{"compound": "Si: the Si(001) surface with 2 P, 1 Si and 1 H added, structure 9b8986", "method": "PBEsol", "total energy change from the initial state [eV]": -2.41}